Simulation summary

formula, space group, case, functional, remark, result
"Bi transport along the coincidence interface of Cu(111) with TaN(0001) of WC type, N-terminated", -, "4:3 supercell match, relative rotation 30°, with the strain (-0.6% and -0.6%) applied to TaN", DFT-r2SCAN, this method missed its lab check; an idealized interface, migration energy of the Bi–vacancy pair on Cu sites along [-101] 1.24 eV; migration energy of the Bi–vacancy pair on Cu sites along [1-21] 1.24 eV
hydroxylated monoclinic ZrO2(-111) with 4.5 bridging OH per nm², -, "ordered monolayer of the silanetriol C8H20O3Si (O-H* + R-Si(OH)3 → O-Si(OH)2R* + H2O, R = octyl), packing density 2.25 molecules/nm², 1 per supercell", rev-vdW-DF2, "the silanes aren't cross-linked; protons moved, so the layer isn't quite the equation's product; includes a rearrangement of the surface", tail gauche bond count 0 per cell; avg. no. of bonds to substrate 2 per molecule; Si(molecule)–O(surface) bond length 1.64 Å; O(molecule)–Zr(surface) bond length 2.21 Å
interstitial O near the interface of a-SiO2 on a-InGaZnO4 (interface model 2), -, "a-InGaZnO4, distance to interface 2 = 4.0 Å, q = +2: bonds to 2 In + 1 Zn, q = -2: bonds to 2 In + 1 Zn", HISS, one site in one model; a metastable level in HSE06; the glass itself may hold the carrier; the defect moves or rebonds away from this site; not converged with the cell's size; its depth differs with its charge; the same calculation in HSE06 missed its lab check, 0/-1 CTL referenced to the VBM of amorphous InGaZnO4 2.71 eV
theta-Al2O3, -, "vacancy–vacancy defect pair (V(O)–V(O)), charge state -1, total spin 1/2, O sites with CN = 3 (avg. O–Al 1.83 Å) and CN = 3 (avg. 1.79 Å), point group ≈ C1", DFT-HSE06, -, net spin magnetization summed over all Al sites 0.72 electrons; net spin magnetization summed over all O sites 0.28 electrons
Si-Si bond cleavage in Si(SiH3)(OH)2-SiH3 (a cluster model of silicon) by HF2⁻ in aqueous solution, -, "1 further explicit water, etchant at 1 mol/L, associative path", ωB97M-V/SMD//B3LYP-D4, "this method missed its lab check; the vibrations don't confirm a saddle; with so few waters the separated reactants lie too high, so the etchant seems too reactive", "first transition-state free energy referenced to the reactants at infinite separation (silicon–fluorine bond formation, 25 °C) 40.3 kJ mol⁻¹"
interstitial H in amorphous InGaZnO4 of low density (5.53 g/cm³), -, 168-atom sample no. 2, HSE06 (relaxed in HSE06) + transition-state theory with r²SCAN prefactors, "a learned potential made the glass; the activation energy is too high, to judge by measurements", "E_a from an Arrhenius fit of the defect diffusivity over 100–400 °C, charge state +1 1.20 eV; log10 of the diffusion pre-exponential factor D_0 in cm²/s, charge state +1, 100 to 400 °C -2.1"
clean Re(0001), -, "ordered monolayer of the carboxylic acid C19H38O2 (R-COOH → RCOO* + ½ H2, R = octadecyl), packing density 4.36 molecules/nm², 2 per supercell", r²SCAN+rVV10 on rev-vdW-DF2 geometries, this kind of calculation missed its lab check; such changes were mostly too negative, change in work function after coating (Δφ) -1.79 eV
clean W(110), -, "reaction CoCp2 → Co(C5H5)* + C5H5* (dissociative adsorption), A = 1.13 nm² per surface cell", rev-vdW-DF2//r²SCAN+rVV10, r2SCAN+rVV10 missed its lab check on barriers; a higher saddle may lie on the way; its electronic state is in doubt; the saddle covers only a later part of the step; the saddle covers only part of the step, reverse reaction barrier 2.54 eV
ZrB2, P6/mmm, "Hf diffusion via vacancies, substitutional on the Zr site, paired with V_Zr", RPBE on r²SCAN geometries, not checked against measurements; may not be converged with the cell's size, impurity–vacancy binding energy (positive if attractive) 0.03 eV
Ni_Mo defect 4.6 Å below the Mo(100) surface, -, -, RPBE on rescaled rev-vdW-DF2 geometries, "the same calculation in rev-vdW-DF2 missed its lab check on pure metals; run without spin, though it may be magnetic", energy change on replacing one Mo with Ni (solid Mo and ferromagnetic solid Ni reservoirs) 0.87 eV
CoCl2 (10-14), -, "reaction Co(OH)2* → Co vacancy + Co(OH)2(g) at a top Co atom (originally bonded to 5 Cl), surface area of 1.49 nm² per cell", RPBE//r²SCAN+rVV10, not checked against measurements; a structure isn't fully relaxed, etch product desorption energy 1.67 eV
"fluorinated rutile SnO2(110), with 9.3 F per nm²", -, "reaction Sn(py)* + 4 F* → Sn vacancy + SnF4(py)(g) (py = pyridine) at a top Sn atom (originally bonded to 5 O and 1 F), 1.29 nm² cell", rev-vdW-DF2//r²SCAN+rVV10, not checked against measurements; a state may be metastable; sensitive to the slab's thickness, etch product desorption energy 3.08 eV
ordered Mg0.75Cd0.25Te, P-43m, "substitutional Bi on the Cd site, atomically ordered alloy", DFT-HSE06, -, upper limit of the stable charge-state range 1 e; q_min (lowest stable charge state) -1 e
BN, F-43m, "Y on B's site next to a vacancy of B, in the lowest form on its migration path", DFT-r2SCAN, not checked against measurements, "relaxation volume ΔV_rel of the -3 charge state, Fermi energy at the valence band edge 20.7 Å3; trace of the relaxation volume tensor for q = -3, E_F at the CBM 19.1 Å3"
Rh-substituting Zn at the [001] symmetric tilt Σ5 (310) grain boundary in CsCl-type RhAl, -, solute coverage of one atom per 0.84 nm², RPBE, not checked against measurements, "Rice-Wang change in cleavage work per impurity atom (negative when embrittling), impurity at its minimum-energy site on either cleaved surface -1.39 eV"
O interstitial in amorphous In-Zn-O (In:Zn = 1:1), -, avg. over sites, HSE06 (relaxed in HSE06), a learned potential made the glass; not checked against measurements; it may sooner change its charge at most sites; a lower hop is often missed, "lowest single-hop barrier (charge 0, the O-O bond passes to another pair of O) 1.54 eV"
"amorphous multicomponent oxide with In, Ga and Zn cations in a mole ratio of 2:3:1", -, "O atom (bonded to 2 In and 2 Ga at 1.91 to 2.26 Å), defect-free, melt-quenched sample 4", LAK on r²SCAN geometries, such values missed their lab check; a learned potential made the glass, ¹⁷O quadrupolar coupling constant C_Q 2.51 MHz
bare GaAs(110) surface, -, "surface As atom (bonded to 3 Ga, and to W of the adsorbate; 0.3 Å below the adsorbate-free surface's top heavy atom) beside the adsorbed product of the step WF6 → WF5* + F*, θ = 0.74 nm⁻²", PBEsol ΔSCF on r²SCAN+rVV10 geometries, "its lab check passed, but had no case like this; its calibration, in a metal, may not carry over; the product may have lower forms; less sure, as electrons probably drifted into a level that the hole pulls down", "E_B(As 3d5/2) (adsorbate-free surface E_vac = 0, calibrated to one experimental line) 46.00 eV"
combined attack of H3PO4 and H3O⁺ on Si(OH)F2-OH with Si–O bond breaking in aqueous medium, -, "1 M pre-complexed etchant, +3 explicit H2O, associative route", LC-ωPBE-D3(BJ)/SMD//B3LYP-D4, this method missed its lab check, Gibbs energy ΔG of the post-reactive complex relative to the reactants at infinite separation (25 °C) 30.7 kJ mol⁻¹
initially clean diamond(100)-(2×1) with symmetric dimers after adsorption of 7.9 Cl atoms per nm², -, "reaction HCl(g) → Cl(surface) + 1/2 H2(g), surface area of 1.01 nm² per cell", RPBE//r²SCAN+rVV10, r2SCAN+rVV10 missed its lab check on metals; r2SCAN+rVV10's magnetism here may be an artefact, average reaction energy from zero to this coverage -0.62 eV
"amorphous multicomponent oxide with In, Ga and Zn cations in a mole ratio of 5:1:6", -, "Zn atom (with a share of the trapped electrons; neighbours O at 2.05, 2.13 and 2.17 Å; nearest metal Zn at 2.60 Å; 1.56 Å from the defect) at an O vacancy (charge 0; the missing O was bonded to 4 Zn; nearest metals Zn at 1.5 Å, Zn at 1.6 Å, Zn at 1.7 Å, Zn at 2.9 Å and Zn at 3.2 Å)", HSE06 ΔSCF on r²SCAN geometries, not checked against measurements; a learned potential made the glass, "Zn 2p chemical shift in binding energy, referenced to the average of all Zn sites in the defect-free film 0.23 eV"
AlH2F(ads) → AlH2(ads) + F(ads) on Al-terminated D023-ZrAl3(110), -, -, optB88-vdW//rev-vdW-DF2, this method puts whole depositions too far uphill, reaction energy for separately adsorbed reactants and products 0.27 eV
clean Al(111), -, "C atom (bonded to 2 O, and to Al of the surface) of intact adsorbed CO2, θ = 0.91 nm⁻²", PBEsol ΔSCF on r²SCAN+rVV10 geometries, "its lab check passed, but had no case like this; at best metastable, as a reacted form is lower", "binding energy of the C 1s photoemission line (zero at the Fermi level, calibrated using one measured line) 286.01 eV"
β-Si3N4(0001) covered with NH2 (6.0 nm⁻²) and NH (6.0 nm⁻²), -, "band of the free N-H stretch of hydrogen-bonded NH2 bonded to Hf and Si (one mode per cell) at the reacting site before the step N-HfCl(NH2)2* + NH3 → N-Hf(NH2)3* + HCl (earlier: HfCl4 binds at N-H and loses Cl as HCl, then NH3 replaces the grafted group's Cl with NH2, releasing HCl (twice)), in-plane cell area of 1.5 nm²", rev-vdW-DF2, not checked against measurements, I_IR per cell (E ⊥ surface) 6.0 km/mol
first-order saddle point on the gas-phase ligand-exchange pathway from WCl5 + GeH4 to WHCl4 + GeH3Cl, -, reaction path with spin multiplicity 2, ωB97X-D3(BJ), -, absolute value of the imaginary frequency 198 cm⁻¹; length of the extra tungsten-germanium bond connecting the two reaction partners 3.20 Å; W–Ge Mayer BO (additional inter-reactant bond) 0.16; Hirshfeld group charge Q of the atoms originating from the first reactant -0.14 e; net unpaired spin population on the atoms from the first reactant 1.00
non-crystalline Ga-Zn oxide of metal composition Ga:Zn = 1:2, -, "Ga atom (bonded to 4 O; 2.87 Å from the defect) at an O vacancy (charge 0; the missing O was bonded to 2 Ga and 1 Zn; nearest metals Zn at 1.5 Å, Ga at 1.9 Å, Ga at 2.4 Å, Ga at 2.9 Å and Zn at 3.2 Å)", DFT-r2SCAN, not checked against measurements; a learned potential made the glass; includes a lasting rearrangement of the glass; with the core hole its sign may differ, initial-state Ga 1s binding energy relative to the average for gallium in the defect-free film -0.31 eV; defect-induced initial-state shift in the Ga 1s binding energy of the same atom -0.07 eV
bixbyite Y2O3, -, "interstitial Mn, under the most favourable growth conditions for the dopant, Δμ_Mn = 0 eV relative to the elemental phase", r²SCAN with HSE06 band edges, a lower state may be missing; not checked against measurements, formation energy at the VBM for charge state +2 -4.06 eV; formation energy at the VBM for charge state +1 -0.12 eV; formation energy at the VBM for charge state 0 4.55 eV; formation energy at the VBM for charge state -1 9.47 eV; formation energy at the VBM for charge state -2 15.12 eV; midgap formation energy 1.59 eV
GaSb-I, -, "interstitial Zn, 1 × 10²⁰ neutral defects per cubic centimeter", r²SCAN + T-matrix and Boltzmann transport, this method missed its lab check, lattice thermal conductivity at 300 K with a boundary scattering length of 20 nm 3.45 W m-1 K-1; lattice thermal conductivity at 300 K with a boundary scattering length of 100 nm 6.49 W m-1 K-1; lattice thermal conductivity at 300 K with a boundary scattering length of 1000 nm 11.1 W m-1 K-1
"HCO on the (0001) face of ruthenium precovered by N,N′-dimethylacetamidinate at 3.1 per nm²", -, "1.59 nm² cell, Me-amd: N,N'-dimethylacetamidinate", rev-vdW-DF2, an adsorbed state may be short-lived, adsorbate net charge from Bader charge analysis -0.57 e; adsorption-induced work function change -0.11 eV; highest adsorbate normal-mode frequency (harmonic approximation) 2663 cm⁻¹
a-La2O3/a-HfO2 interface with a nearby oxygen vacancy, -, "4.9 Å deep in the a-La2O3 layer measured from interface 1, bonded to 4 La", DFT-r2SCAN, one site in one model; the glass itself may hold the carrier; a lower electronic state wasn't relaxed; not converged with the cell's size; the same calculation in HSE06 missed its lab check, +1/0 CTL referenced to the VBM of amorphous La2O3 3.12 eV
hydroxylated anatase TiO2(001) (4.7 terminal OH nm⁻²), -, "reaction O-H* + Ta(NMe2)5 → O-Ta(NMe2)4* + HNMe2 (first ligand exchange), A = 1.28 nm² per surface cell", r²SCAN+rVV10, "charge probably enters the slab's conduction band, so it's sensitive to the k-mesh and method", zero-point energy correction to the adsorption energy before reaction 0.02 eV
amorphous In-Ga-Zn oxide (In:Ga:Zn = 1:1:4), -, "Zn atom (bonded to 4 O; 3.46 Å from the defect) at an O vacancy holding one H (charge +1; as H on metal; the missing O was bonded to 1 In and 2 Zn; nearest metals Zn at 1.7 Å, Zn at 1.7 Å, Zn at 2.8 Å, In at 3.0 Å and In at 3.3 Å)", HSE06 on r²SCAN geometries, "such values missed their lab check; a learned potential made the glass; includes a lasting rearrangement of the glass; the sign means little, as η is near 1", ⁶⁷Zn quadrupole coupling constant (C_Q) -12.3 MHz